Computed values

compound & space group & case & theory & result \\
\hline
Cu$_{2}$MoWTa$_{4}$ & Amm2 & - & DFT (PBEsol) & density of states within about 0.2 eV of the Fermi energy 0.751 states/eV per atom; Hill-averaged shear modulus G$_H$ 76.81 GPa; Young's modulus E in the Hill approximation 206.5 GPa; Poisson's ratio (Hill) 0.344; polycrystalline longitudinal sound velocity 4.643 km s⁻¹; aggregate shear-wave velocity V$_S$ 2.261 km s⁻¹ \\
Rh-Ag-Li compound Rh$_4$AgLi & Pmmm & under +1.2% shear between [010] and [001] & DFT (PBEsol) & lowest optical phonon frequency at Γ (imaginary shown as negative) 76.90 cm-1 \\
Sr$_2$LuWO$_6$ (strontium lutetium tungsten oxide) & C2/m & - & MS1 & density of states within about 0.2 eV of the Fermi energy 0.347 states/eV per atom \\
Sc2CF2 & R-3m & +2.25% biaxial strain in the (0001) plane & HISS & calculated minimum direct band gap 2.962 eV \\
Sr2PtAl & R3m & +1% uniaxial strain along [11-20] & r2SCAN meta-GGA & density of states within about 0.2 eV of the Fermi energy 0.776 states/eV per atom; mean magnitude of the group velocity on the Fermi surface 4.471 10⁵ m/s; strain energy per atom 0.455 meV per atom; axial stress under uniaxial loading (tensile positive) 0.298 GPa \\
Au$_2$InPd$_2$Sb (gold indium palladium antimonide) & P-4m2 & - & SOGGA & density of states within about 0.2 eV of the Fermi energy 0.540 states/eV per atom \\
Pb$_3$SnSe$_4$ (lead tin selenide) & C2/m & - & HSE06 hybrid DFT & E$_f$ -0.6 eV per atom \\
Mg-Ru-Ga compound MgRuGa & I4mm & - & r2SCAN meta-GGA & elastic modulus C$_{13}$ 64.42 GPa; elastic modulus C$_{33}$ 103.7 GPa; elastic modulus C$_{44}$ 76.86 GPa; Poisson's ratio (Hill) 0.236; polycrystalline longitudinal sound velocity 5.097 km s⁻¹; aggregate shear-wave velocity V$_S$ 2.998 km s⁻¹ \\